Relaxed structures from a DFT study of C on Hf's site near the interface of amorphous HfO2 on amorphous SiO2

They can include metastable forms and reference structures, such as a clean host or a free molecule. Learned potentials proposed many of the starting structures, and made any amorphous part.

A periodic cell (CHf79O300Si70, charge -3, net moment 1 μB), relaxed in HSE06:
450
Lattice="11 11 0 -11 11 0 0 0 24.3671" pbc="T T T"
O 7.037 14.736 0.048
Hf -2.987 7.349 0.152
Hf -7.652 10.817 0.204
Si -3.015 13.369 0.154
Si 8.041 13.46 0.193
Hf -3.234 18.409 0.218
O 0.738 8.971 0.433
O 0.971 14.42 0.397
O 1.264 3.327 0.606
O 0.906 19.816 0.746
C 4.921 10.858 0.822
Hf -6.67 7.648 0.874
Hf 4.113 7.44 1.007
O -3.888 12.226 0.966
O 7.143 12.355 0.983
O -1.646 2.876 1.086
O -1.742 13.861 1.052
Hf -0.486 15.706 1.092
Hf -0.369 4.673 1.19
O -4.769 8.064 1.228
O 6.018 7.886 1.274
O -9.289 11.38 1.31
Hf 0.201 10.603 1.428
O 4.498 12.068 1.393
O -2.193 19.719 1.445
O -2.28 5.817 1.486
O -2.059 8.606 1.451
Hf -3.591 10.072 1.535
O -2.445 16.871 1.499
Hf -0.11 21.57 1.513
Hf 7.188 10.233 1.571
O 2.114 11.253 1.58
O -7.5 9.353 1.806
O -6.937 11.924 1.85
Hf 2.451 13.302 1.807
O -1.795 11.101 1.954
O 9.036 11.169 2.052
Hf -8.64 13.194 2.082
O 0.622 16.965 2.212
O 0.627 5.888 2.382
O 3.106 8.759 2.414
O 3.426 17.769 2.437
O 3.296 6.372 2.537
O 4.261 14.463 2.538
O -6.783 14.328 2.592
Hf -5.272 12.918 2.731
Hf 3.728 10.586 2.83
O 0.265 12.466 2.832
Hf 5.735 13.092 2.829
O 0.15 1.349 2.949
O -5.127 10.782 2.921
O 0.262 9.092 2.961
O 5.877 11.043 3.024
Hf -1.698 12.889 3.025
O -3.597 14.031 2.975
O 7.431 14.102 3.001
O 0.098 20.209 3.037
Hf -1.762 1.919 3.14
Hf 1.54 18.696 3.123
Hf -3.058 5.048 3.221
O 1.605 14.597 3.223
O -1.173 15.185 3.158
Hf -3.106 15.986 3.235
O -1.179 4.147 3.266
O 1.535 3.451 3.444
Hf 1.698 7.631 3.422
Hf -1.561 8.308 3.403
O -3.363 9.201 3.392
O 7.417 9.262 3.425
Hf -1.788 19.386 3.423
Hf -7.265 10.469 3.465
O -4.998 5.551 3.622
O 2.932 12.307 3.723
Hf 4.004 16.175 3.659
O -5.012 16.524 3.673
Hf 4.039 5.027 3.768
O -8.405 12.047 3.909
Hf 0.426 16.018 4.229
O -2.786 11.629 4.307
O -2.701 17.748 4.34
O -0.122 18.13 4.326
Hf 0.394 4.957 4.392
O -2.674 6.716 4.371
O -0.151 7.034 4.449
O -8.27 8.802 4.377
O 8.157 11.666 4.383
O 2.189 17.043 4.558
O 2.187 5.903 4.734
O -5.561 12.647 4.675
Hf 1.302 13.007 4.74
O 4.391 9.986 4.769
O 5.583 12.711 4.811
Hf -4.334 10.166 4.852
Hf 6.424 10.256 4.877
Hf 1.139 1.948 5.002
O 2.126 8.617 5.146
O -0.95 13.357 5.059
O -0.982 2.339 5.173
O -6.341 10.186 5.198
O -1.514 9.111 5.314
O 3.929 14.927 5.292
O -1.665 20.119 5.346
O -4.858 8.227 5.441
O 0.375 11.24 5.41
O -7.09 14.846 5.426
O -3.328 15.476 5.432
O -3.367 4.453 5.475
O 6.097 8.273 5.515
O 4.488 17.332 5.529
O 4.479 6.317 5.578
Hf -4.444 6.276 5.657
O -10.712 11.164 5.707
O 1.311 14.865 5.69
Hf -4.448 17.342 5.663
O 1.286 3.808 5.884
O -0.772 16.303 5.947
Hf 9.177 11.28 6.05
Hf -1.68 11.381 5.976
O -0.815 5.26 6.102
Hf -6.898 8.383 6.098
Hf 4.032 8.404 6.112
Hf -1.183 7.278 6.232
Hf -1.146 18.296 6.165
Hf 4.476 13.242 6.342
Hf -6.514 13.15 6.368
O 2.478 12.65 6.49
Hf -1.866 14.625 6.474
Hf 2.745 16.136 6.545
Hf -1.944 3.589 6.567
Hf 2.766 5.131 6.643
O -8.54 12.588 6.632
Hf 0.994 9.858 6.687
O -3.594 10.646 6.662
O 7.279 10.642 6.688
O -2.968 6.799 7.08
O -2.544 12.83 7.085
O -2.917 17.797 7.052
O 0.47 19.03 7.112
O 0.424 7.939 7.24
O 8.389 12.795 7.152
Hf 0.821 21.071 7.245
O -8.222 9.69 7.346
O 2.841 9.695 7.353
O 3.148 18.005 7.408
O 3.211 6.971 7.547
O -6.049 11.504 7.528
O 4.895 11.528 7.465
O -1.005 10.264 7.562
O -5.037 13.83 7.612
O 5.938 13.873 7.643
O 9.812 10.314 7.779
O -5.917 8.703 7.873
O 5.067 8.747 7.88
O 3.429 14.671 7.898
O 3.456 3.636 7.993
O 0.075 14.003 7.983
O 1.253 16.502 7.984
O 0.02 2.997 8.073
O 1.287 5.468 8.095
O -5.186 5.751 8.099
O -5.156 16.733 8.093
Hf -4.137 11.932 8.186
Hf 6.771 11.959 8.206
O 1.059 11.245 8.348
Hf 1.82 13.076 8.385
O -2.121 15.252 8.393
Hf 1.856 2.222 8.499
O -2.2 4.205 8.496
O -10.086 11.432 8.719
Hf 1.689 7.395 8.842
Hf 1.692 18.398 8.759
Hf -3.218 5.987 8.94
Hf -6.943 10.314 8.929
Hf 4.016 10.32 8.933
Hf -3.177 16.99 8.917
Hf -0.171 4.595 9.25
Hf -5.837 14.966 9.243
Hf 5.099 14.992 9.23
Hf -0.129 15.586 9.196
O -1.237 6.436 9.336
Hf -6.079 7.349 9.333
Hf 4.907 7.343 9.277
O -1.189 17.453 9.273
Hf -0.673 10.644 9.503
O -7.639 12.238 9.504
O 3.359 12.262 9.489
O -4.858 10.398 9.557
O 6.1 10.435 9.567
O -2.52 12.048 9.577
O 8.437 12.094 9.642
O 0.441 19.914 9.568
O -7.79 8.464 9.653
O 3.203 8.485 9.683
O 0.467 8.886 9.709
Hf 10.104 10.793 9.736
O -4.052 7.547 9.831
O 6.948 7.562 9.775
O 3.801 16.766 9.91
O 3.831 5.767 9.966
O -5.004 13.153 10.068
O 5.974 13.178 10.068
O -4.041 15.546 10.147
O -4.127 4.595 10.193
O 1.413 3.523 10.301
O 1.436 14.555 10.266
O 1.084 6.261 10.548
Hf -2.97 13.805 10.535
O 1.102 17.263 10.466
O -1.9 9.248 10.558
O 9.081 9.24 10.636
Hf 7.983 13.885 10.555
O 0.081 11.957 10.747
O -1.124 14.626 10.841
O -1.151 3.674 10.904
Hf -0.597 7.639 10.943
Hf -3.882 9.337 10.941
Hf 7.064 9.322 10.939
Hf -0.571 18.644 10.866
O -6.969 14.604 11.01
O 4.018 14.625 11.016
O -0.167 0.887 11.162
O -5.842 8.324 11.3
O 5.153 8.317 11.27
O -7.065 10.567 11.254
O 3.907 10.565 11.271
Hf 2.625 5.035 11.435
Hf -6.753 12.641 11.383
Hf 4.242 12.647 11.363
Hf 2.6 16.043 11.403
Hf 0.34 13.554 11.795
Hf 0.293 2.604 11.887
O -1.992 17.594 11.89
O -1.988 6.639 12.038
O 7.342 10.839 12.145
Si -6.787 9.295 12.201
Si 4.209 9.277 12.189
O -3.65 10.826 12.178
O -8.596 12.875 12.347
O 2.423 12.875 12.333
O -3.063 13.345 12.408
O 7.872 13.388 12.416
O 0.345 8.016 12.61
O 0.379 18.861 12.558
O 7.293 8.176 12.943
O -5.511 12.55 12.908
O 5.454 12.528 12.905
O 1.012 4.356 12.965
O 3.506 5.851 13.017
O -3.727 8.219 13.024
O 2.982 8.643 13.035
O -8.061 8.707 13.006
Si -3.955 12.143 13.041
Si 7.016 12.145 13.02
O 0.982 15.293 12.969
O 3.476 16.896 12.978
Si -2.585 18.019 13.298
Si -2.576 7.116 13.432
O -5.797 9.747 13.436
O 5.237 9.706 13.407
O 0.323 12.781 13.663
O 0.339 1.928 13.779
Si -9.142 12.434 13.837
Si 1.868 12.384 13.802
O 2.064 10.823 13.984
O -9.05 10.861 14.003
Si 0.072 7.685 14.148
Si 6.204 8.634 14.112
O -3.291 16.832 14.131
Si 0.074 18.586 14.101
Si -4.841 8.681 14.163
O -1.364 4.186 14.299
O -3.253 5.953 14.316
Si 4.302 17.057 14.341
O -1.53 18.763 14.285
Si 0.234 4.607 14.399
Si 4.362 6.011 14.36
O -5.667 7.328 14.418
O 5.407 7.268 14.371
O -1.52 7.906 14.386
Si 2.381 9.323 14.391
Si -8.699 9.355 14.36
O -1.363 15.162 14.392
Si 0.239 15.55 14.422
O 7.477 11.879 14.55
O 0.401 6.191 14.609
O -3.496 11.884 14.575
O -5.918 15.574 14.621
O 5.087 15.654 14.588
O 0.441 17.128 14.651
O 2.763 13.133 14.902
O -8.202 13.166 14.907
O 0.974 19.639 14.919
O 1.045 8.654 14.987
Si -2.565 4.797 15.22
Si -2.626 15.801 15.195
O 7.096 9.337 15.264
O -3.964 9.385 15.332
O -7.63 9.335 15.568
O 3.457 9.302 15.599
O 3.554 6.306 15.749
Si 7.626 10.826 15.737
O 3.405 17.284 15.693
O -3.779 3.872 15.805
O 0.744 3.965 15.789
Si -3.307 10.841 15.77
O -3.777 14.801 15.781
O 0.738 14.864 15.798
Si -5.395 14.879 15.992
Si 5.596 14.965 15.964
O 4.95 13.501 16.235
O -1.77 10.875 16.318
O -6.088 13.442 16.32
O 9.129 10.932 16.359
Si -7.65 13.014 16.41
Si 3.42 13 16.366
O -2.035 16.636 16.447
O -1.774 5.408 16.49
O 0.219 1.554 16.805
O 0.332 12.431 16.838
O -8.004 11.537 16.931
O 3.204 11.514 16.927
Si -7.681 9.972 17.047
O 6.654 11.227 16.952
Si 0.855 3.037 17.095
Si 3.362 9.931 17.084
O -4.149 11.309 17.059
Si 0.927 13.939 17.101
Si 4.322 6.234 17.181
O -5.904 15.802 17.237
O 5.002 15.867 17.195
Si 4.091 17.22 17.163
O 2.451 2.954 17.38
O 5.528 7.296 17.378
O -5.87 7.43 17.432
O 2.525 13.911 17.362
Si -0.942 11.651 17.49
Si 9.964 11.769 17.475
O -6.26 9.938 17.721
O -3.607 6.476 17.924
O 4.706 9.733 17.904
Si -2.184 5.786 18
O -8.666 9.09 17.971
O 2.284 9.102 17.954
Si -2.05 16.788 18.048
O -1.91 1.927 18.229
Si -4.828 10.393 18.179
Si 6.124 10.381 18.201
O 3.24 6.574 18.316
O -1.795 12.812 18.262
O 2.976 17.474 18.309
O 0.102 3.581 18.433
O -4.011 9.017 18.44
Si -4.646 7.531 18.481
O 0.212 14.471 18.457
O -0.723 17.567 18.526
O -1.142 6.798 18.649
O 7.04 9.098 18.559
O -3.282 17.617 18.589
Si 6.472 7.581 18.666
O -0.506 10.624 18.663
O 10.457 10.78 18.655
O -2.227 15.338 18.71
O -2.347 4.439 18.86
Si 2.545 7.879 19.005
Si 2.579 18.888 19.041
Si -1.35 3.203 19.075
Si -1.255 14.12 19.064
O 6.006 11.378 19.436
O 1.163 7.356 19.546
O -4.995 11.24 19.519
O 1.236 18.636 19.844
Si -0.329 18.316 19.903
O -5.059 7.14 19.996
Si -0.362 7.282 19.969
O 5.743 7.269 20.067
O -7.301 8.406 20.102
Si 9.92 10.32 20.119
O -1.105 19.716 20.126
O 3.435 8.409 20.246
Si -0.992 10.325 20.194
O -2.551 10.723 20.34
O -0.873 8.74 20.433
O 8.437 10.873 20.377
O -1.323 2.942 20.681
Si -3.905 11.517 20.657
Si 7.028 11.596 20.65
O -3.693 13.1 20.721
O -1.268 13.947 20.682
O 7.218 13.177 20.799
Si -6.217 7.624 21.026
Si 4.567 7.648 21.119
O -0.535 6.204 21.158
O -0.673 17.352 21.151
O 10.879 10.939 21.265
O -0.174 11.204 21.258
Si -2.64 2.938 21.641
Si -2.596 13.869 21.618
O 3.989 17.387 21.658
O 3.896 6.326 21.753
O -3.227 4.392 21.997
O -4.535 11.033 22.042
O 6.357 11.019 21.964
O -3.197 15.314 21.978
O -5.516 8.584 22.136
O 5.218 8.658 22.201
O 1.379 12.936 22.477
O -5.827 15.211 22.532
O 1.729 10.177 22.639
Si 0.698 11.445 22.62
O 5.152 15.282 22.626
O 2.468 15.406 22.614
O 0.957 1.915 22.665
O 2.566 4.12 22.721
Si -0.304 6.642 22.718
O 1.036 7.55 22.669
Si -10.604 11.384 22.724
Si -0.598 17.82 22.709
O 0.777 18.741 22.711
Si 3.854 16.248 22.816
Si 3.865 5.128 22.861
Si -4.81 9.779 22.984
Si 5.822 9.926 22.986
O -9.292 10.359 23.042
O -2.438 13.047 23.021
O 8.586 13.139 23.045
Si -4.366 4.667 23.136
Si -4.359 15.596 23.085
O -1.608 7.441 23.169
O -1.865 18.667 23.155
Si 1.976 2.85 23.533
Si 1.671 8.796 23.518
Si 1.977 14.092 23.453
O -4.284 17.116 23.511
O -4.303 6.194 23.567
Si 1.548 19.763 23.648
O -0.193 5.385 23.749
O -0.461 16.562 23.711
O -7.845 8.63 23.807
O -3.482 9.36 23.807
O 4.706 10.775 23.873
O 3.156 8.383 23.962
O 7.043 9.48 23.956
O 10.439 11.064 23.951
O -0.119 11.443 23.999
O -7.868 12.861 24.094
O -5.765 10.315 24.17
O 3.916 16.986 24.239
O 3.954 5.728 24.338
O 3.193 13.587 24.34
O -4.053 14.611 24.358

A periodic cell (CHf79O300Si70, charge -4), relaxed in HSE06:
450
Lattice="11 11 0 -11 11 0 0 0 24.3671" pbc="T T T"
O 4.1 5.766 0.011
O -3.957 14.653 0.034
O 7.019 14.727 0.033
Hf -3.061 18.395 0.145
Hf -3.054 7.35 0.186
Si -2.983 13.358 0.176
Si 8.072 13.501 0.201
C 5.383 10.2 0.258
Hf -7.758 10.771 0.268
O 1.06 14.394 0.419
O 0.851 9.027 0.511
O 0.866 19.638 0.474
O 1.21 3.357 0.591
O 4.244 10.136 0.723
Hf -6.71 7.616 0.879
Hf 4.158 7.552 0.981
O -3.914 12.232 0.955
O 7.223 12.375 1.017
O -1.617 2.953 1.073
O 6.135 8.01 1.135
O -1.699 13.815 1.075
Hf -0.412 15.646 1.127
Hf -0.363 4.758 1.18
O -4.83 8.042 1.237
Hf -0.193 21.237 1.198
O -9.498 11.317 1.3
O -1.967 19.767 1.387
O -2.299 5.835 1.505
O -2.089 8.59 1.468
Hf 7.359 10.228 1.468
Hf 0.207 10.677 1.461
O -2.362 16.879 1.478
Hf -3.594 10.085 1.562
O 2.049 11.447 1.609
O -7.632 9.293 1.84
O 4.343 12.376 1.763
Hf 2.64 13.434 1.809
O -1.843 11.098 1.948
O -7.051 11.853 1.894
O 9.266 11.251 1.976
Hf -8.73 13.182 2.1
O 0.642 16.941 2.248
O 0.639 5.992 2.353
O 3.113 8.834 2.433
O 3.34 6.457 2.506
O -6.73 14.284 2.472
O 3.447 17.749 2.476
O 4.396 14.638 2.647
Hf -5.299 12.891 2.704
Hf 3.705 10.725 2.8
O 5.893 10.943 2.82
Hf 5.824 13.085 2.819
O -5.175 10.753 2.912
O 0.205 20.116 2.929
O 0.257 9.162 2.981
O 0.127 12.328 3.01
O -3.645 14.024 2.952
O 7.541 14.163 3.017
O 0.34 1.837 3.065
Hf -1.664 1.987 3.084
Hf -1.753 12.882 3.078
O 1.49 14.543 3.213
O -1.21 15.175 3.178
Hf -3.158 15.982 3.167
Hf 1.604 18.628 3.203
O -1.094 4.218 3.27
Hf -3.005 5.091 3.287
O 7.546 9.276 3.327
O 1.935 3.763 3.379
Hf 1.73 7.717 3.406
Hf -1.546 8.362 3.427
O -3.378 9.204 3.418
Hf -1.695 19.348 3.416
Hf -7.314 10.451 3.501
Hf 3.882 4.927 3.643
O -5.072 16.507 3.605
O -4.913 5.662 3.703
Hf 4.105 16.255 3.756
O 2.851 12.3 3.873
O -8.42 12.047 3.953
O -2.828 11.621 4.341
O 8.201 11.69 4.272
Hf 0.403 15.984 4.256
O -2.705 17.736 4.271
Hf 0.458 5.049 4.361
O -2.61 6.766 4.447
O -0.108 18.103 4.376
O -0.118 7.092 4.453
O -8.268 8.776 4.457
O 2.198 17.015 4.595
O 2.217 6.003 4.749
O 4.415 10.032 4.729
Hf 6.442 10.268 4.739
O -5.579 12.642 4.667
O 5.592 12.595 4.761
Hf 1.233 12.986 4.752
Hf -4.36 10.18 4.867
Hf 1.131 1.978 5.037
O -1.037 13.38 5.108
O -0.998 2.328 5.202
O 2.13 8.686 5.159
O -6.364 10.193 5.223
O -1.505 9.148 5.342
O 3.96 14.932 5.345
O -1.616 20.107 5.312
O 6.121 8.318 5.419
O -7.014 14.918 5.44
O -3.397 15.484 5.376
O -3.324 4.489 5.512
O -4.856 8.248 5.486
O 0.326 11.264 5.506
Hf -4.494 17.367 5.533
O 4.481 6.397 5.608
O 4.517 17.346 5.599
Hf -4.411 6.307 5.731
O -10.708 11.189 5.692
O 1.308 14.865 5.714
O 1.312 3.847 5.823
Hf 9.152 11.33 5.999
Hf -1.71 11.38 6.023
O -0.817 16.28 5.972
O -0.775 5.289 6.089
Hf -6.897 8.387 6.138
Hf 4.054 8.465 6.086
Hf -1.173 7.297 6.234
Hf -1.18 18.276 6.181
Hf 4.436 13.181 6.278
Hf -6.505 13.183 6.365
O 2.451 12.645 6.537
Hf -1.978 14.638 6.455
Hf -1.889 3.612 6.582
Hf 2.815 5.189 6.631
O 7.255 10.69 6.58
O -8.518 12.618 6.647
Hf 2.728 16.115 6.58
Hf 1 9.867 6.714
O -3.629 10.64 6.689
O -2.982 17.769 7.015
O -2.935 6.829 7.132
O -2.588 12.832 7.124
O 8.372 12.822 7.136
O 0.431 19.023 7.125
Hf 0.78 21.065 7.229
O 0.432 7.952 7.268
O -8.259 9.684 7.382
O 2.859 9.729 7.351
O 3.128 18.005 7.425
O 4.883 11.519 7.463
O 3.212 7.006 7.565
O -1.037 10.264 7.609
O -6.078 11.525 7.553
O -5.041 13.842 7.634
O 5.888 13.853 7.595
O 9.775 10.34 7.742
O -5.932 8.714 7.91
O 5.083 8.746 7.872
O 3.396 14.667 7.935
O 0.031 3.027 8.035
O 3.448 3.655 7.999
O 0.059 13.985 8.019
O 1.226 16.514 8.005
O 1.301 5.472 8.096
O -5.166 5.758 8.098
Hf -4.161 11.928 8.211
Hf 6.756 11.965 8.162
O -5.218 16.714 8.169
O 1.056 11.22 8.399
Hf 1.805 13.069 8.405
O -2.153 15.254 8.393
Hf 1.858 2.231 8.501
O -2.189 4.212 8.511
O -10.119 11.449 8.686
Hf 1.676 18.415 8.767
Hf 1.688 7.387 8.86
Hf -6.967 10.318 8.946
Hf 4.016 10.326 8.934
Hf -3.221 16.984 8.898
Hf -3.213 5.986 8.974
Hf 5.089 14.975 9.201
Hf -0.164 15.582 9.184
Hf -0.16 4.604 9.258
Hf 4.887 7.347 9.273
Hf -5.86 14.972 9.259
O -1.235 17.457 9.287
O -1.232 6.433 9.36
Hf -6.087 7.35 9.359
Hf -0.676 10.63 9.533
O -7.671 12.234 9.528
O 3.357 12.258 9.498
O -4.881 10.396 9.581
O 6.11 10.439 9.553
O -2.547 12.038 9.611
O 8.423 12.1 9.621
O 0.413 19.934 9.555
O -7.801 8.462 9.683
O 3.194 8.506 9.687
Hf 10.081 10.801 9.708
O 6.933 7.561 9.783
O 0.462 8.871 9.751
O -4.059 7.545 9.855
O 3.8 16.766 9.904
O 3.774 5.792 9.987
O 5.968 13.179 10.04
O -5.031 13.147 10.089
O -4.136 4.585 10.194
O -4.051 15.541 10.165
O 1.4 3.51 10.308
O 1.417 14.572 10.271
Hf -2.99 13.804 10.547
O 1.089 17.3 10.487
O 1.057 6.233 10.558
O -1.905 9.237 10.598
O 9.055 9.25 10.617
Hf 7.974 13.877 10.552
O 0.059 11.962 10.773
O -1.15 14.637 10.846
O -1.154 3.659 10.905
Hf 7.044 9.328 10.932
Hf -0.593 18.663 10.867
Hf -0.605 7.622 10.964
Hf -3.889 9.34 10.954
O -6.986 14.61 11.03
O 4.006 14.626 11.002
O -0.185 0.877 11.149
O -5.846 8.318 11.319
O 5.144 8.322 11.286
O -7.078 10.564 11.276
O 3.912 10.574 11.278
Hf 2.603 5.035 11.442
Hf -6.763 12.642 11.389
Hf 4.223 12.656 11.36
Hf 2.588 16.046 11.394
Hf 0.319 13.573 11.785
Hf 0.281 2.583 11.892
O -2.011 6.606 12.034
O -1.973 17.633 11.962
Si -6.791 9.29 12.216
Si 4.196 9.286 12.197
O -3.669 10.825 12.198
O 7.319 10.833 12.164
O 2.405 12.857 12.33
O -8.613 12.86 12.351
O -3.098 13.353 12.424
O 7.865 13.374 12.417
O 0.347 7.929 12.642
O 0.343 18.997 12.557
O -5.54 12.545 12.93
O 5.437 12.547 12.9
O 1.019 15.31 12.925
O 0.993 4.324 12.997
O 3.487 5.882 13.002
O -3.72 8.21 13.034
O 7.275 8.195 12.99
O -8.051 8.688 13.034
O 2.951 8.669 13.029
Si 6.991 12.146 13.027
O 3.478 16.878 12.983
Si -3.983 12.145 13.052
Si -2.593 7.076 13.43
O 5.208 9.719 13.427
Si -2.574 18.076 13.359
O -5.798 9.737 13.452
O 0.299 12.83 13.664
O 0.331 1.883 13.785
Si -9.141 12.42 13.844
Si 1.831 12.386 13.795
O 1.948 10.816 13.986
O -8.999 10.854 14.045
Si 6.174 8.656 14.142
Si 0.068 18.65 14.09
Si 0.063 7.621 14.18
Si -4.841 8.664 14.166
O -1.359 15.15 14.244
O -3.255 16.894 14.221
O -1.383 4.142 14.32
O -3.284 5.902 14.293
Si 4.334 6.031 14.348
Si 0.235 15.572 14.35
Si 4.309 17.032 14.341
O -1.526 18.847 14.335
Si 0.216 4.558 14.432
O -5.655 7.299 14.398
O 5.371 7.294 14.414
O -1.534 7.841 14.401
Si -8.664 9.343 14.393
Si 2.33 9.329 14.384
O -3.525 11.889 14.586
O 7.403 11.891 14.577
O -5.907 15.611 14.583
O 5.066 15.613 14.603
O 0.412 17.156 14.553
O 0.391 6.137 14.673
O 2.744 13.117 14.893
O -8.207 13.179 14.903
O 1.025 8.614 15.001
O 1.009 19.631 14.953
Si -2.57 15.756 15.149
Si -2.598 4.76 15.216
O -3.976 9.373 15.341
O 7.049 9.365 15.309
O -7.59 9.313 15.602
O 3.42 9.34 15.578
O 3.464 6.269 15.71
O -3.764 14.812 15.745
O 0.722 14.91 15.741
O 3.447 17.286 15.712
O -3.801 3.822 15.804
O 0.708 3.894 15.821
Si -3.364 10.845 15.78
Si 7.646 10.841 15.751
Si -5.38 14.921 15.952
Si 5.575 14.918 15.977
O 9.197 10.957 16.239
O -6.06 13.482 16.278
O 4.897 13.469 16.275
O -1.84 10.893 16.358
Si -7.607 13.027 16.387
Si 3.349 12.996 16.379
O -1.807 16.392 16.421
O -1.827 5.418 16.471
O 0.245 12.501 16.799
O 0.297 1.471 16.868
O -7.893 11.542 16.918
O 3.05 11.522 16.944
O -4.26 11.311 17.034
Si 0.891 2.979 17.126
Si -7.658 9.969 17.073
Si 3.348 9.952 17.07
O 6.839 11.237 17.085
Si 0.86 13.999 17.059
Si 4.184 6.202 17.163
O -5.909 15.848 17.189
O 5.033 15.846 17.212
Si 4.184 17.238 17.159
O 2.456 13.945 17.343
O 2.494 2.944 17.38
O -5.698 7.39 17.359
O 5.247 7.391 17.426
Si 9.98 11.714 17.446
Si -1 11.71 17.489
O -6.285 9.855 17.843
O 4.741 9.89 17.798
Si -2.073 5.774 18.017
O 2.361 9.048 17.971
O -8.697 9.128 17.977
Si -2.086 16.749 17.962
O -3.437 17.561 18.044
O -3.435 6.559 18.14
O -1.861 1.882 18.227
Si -4.853 10.407 18.211
O -1.866 12.874 18.243
O 3.057 6.433 18.291
Si 6.167 10.371 18.252
O 3.097 17.547 18.312
O 0.128 14.551 18.4
O 0.158 3.514 18.475
Si -4.579 7.572 18.513
O -3.974 9.072 18.467
O -0.879 17.645 18.514
O -0.875 6.677 18.569
Si 6.397 7.492 18.563
O 6.967 9.009 18.611
O 10.329 10.626 18.588
O -0.517 10.711 18.664
O -2.28 4.407 18.837
O -2.299 15.402 18.816
Si 2.603 7.827 19.025
Si 2.571 18.918 19.035
Si -1.312 3.156 19.081
Si -1.31 14.164 19.066
O -4.998 11.285 19.531
O 6.017 11.292 19.541
O 1.198 18.563 19.727
O 1.244 7.517 19.757
Si -0.358 18.273 19.9
O 5.883 6.968 20.001
O -5.128 7.208 19.985
Si -0.316 7.296 19.952
O 3.684 8.285 20.137
Si 9.906 10.271 20.113
O -7.392 8.451 20.17
Si -1.007 10.333 20.177
O -1.093 19.671 20.247
O -0.984 8.727 20.291
O -2.547 10.78 20.361
O 8.439 10.814 20.485
O -1.329 2.912 20.688
Si -3.913 11.549 20.681
O -1.257 13.915 20.673
Si 7.024 11.539 20.76
O -3.704 13.132 20.751
O 7.213 13.124 20.856
Si -6.264 7.668 21.045
O -0.582 6.236 21.139
Si 4.745 7.476 21.06
O 10.982 10.988 21.089
O -0.62 17.221 21.096
O -0.137 11.122 21.267
Si -2.569 13.86 21.636
Si -2.641 2.926 21.654
O 3.971 6.244 21.747
O 3.981 17.406 21.672
O -3.241 4.382 21.986
O -3.124 15.318 21.999
O 5.504 8.478 22.073
O -5.536 8.62 22.139
O 6.33 11 22.094
O -4.544 11.056 22.058
O 1.38 12.919 22.489
O 0.98 18.556 22.512
O 1.006 1.895 22.633
Si -10.55 11.359 22.586
Si 0.712 11.423 22.638
O -5.747 15.185 22.598
O 5.139 15.285 22.596
O 2.457 15.396 22.573
Si -0.411 6.706 22.699
O 0.864 7.685 22.651
O 1.796 10.204 22.687
Si -0.415 17.654 22.657
O 2.64 4.109 22.802
Si 3.836 16.242 22.804
Si 3.949 5.112 22.928
O -9.262 10.301 22.919
Si 6.093 9.68 22.985
Si -4.872 9.822 23.012
O -2.424 13.032 23.035
Si -4.385 4.661 23.124
O -1.751 7.453 23.125
O 8.622 13.158 23.064
Si -4.277 15.606 23.113
O -1.621 18.547 23.161
Si 2.019 14.074 23.441
Si 1.628 19.667 23.445
Si 1.669 8.801 23.528
O -4.175 17.139 23.48
Si 1.966 2.848 23.563
O -4.344 6.18 23.577
O -0.238 5.464 23.735
O 10.408 10.96 23.711
O -0.302 16.423 23.689
O 3.116 8.181 23.815
O -7.793 8.615 23.768
O 7.503 9.344 23.751
O -3.562 9.389 23.862
O -0.151 11.41 23.986
O -5.869 10.377 24.148
O -7.943 12.834 24.199
O 3.872 16.958 24.243
O 3.292 13.617 24.271
